Calculated properties

an As dangling bond (backed by one As, one Ga and one In) with added S near the interface of Al2O3 on As-terminated In0.5Ga0.5As(001) (0.9 Å into the In0.5Ga0.5As from interface 1, the upper As-terminated (001) face of In0.5Ga0.5As against Al2O3) was studied in DFT-HSE06 (remark: one site in one model; one charge is only metastable; a lower structure may be missing; the passivant also bonds to other atoms; includes a wider rearrangement of the stack; this method missed its lab check), where its thermodynamic charge transition level ε(+1/0) referenced to the In0.5Ga0.5As valence band maximum equals -0.09 eV, its thermodynamic charge transition level ε(+1/-1) referenced to the In0.5Ga0.5As valence band maximum equals -0.23 eV and its thermodynamic charge transition level ε(0/-1) referenced to the In0.5Ga0.5As valence band maximum equals -0.38 eV.
V_As near the interface of coherently strained In0.5Al0.5As on In0.5Ga0.5As(001) (2.2 Å from interface 1 on the In0.5Al0.5As side, at a site with 2 Al and 2 In nearest neighbours) was studied in TASK (remark: one site in one model; one charge is only metastable; the defect moves or rebonds away from this site; includes a wider rearrangement of the stack; not converged with the cell's size; the same calculation in HSE06 missed its lab check), where its thermodynamic charge transition level ε(-2/-3) referenced to the In0.5Ga0.5As valence band maximum equals 1.07 eV.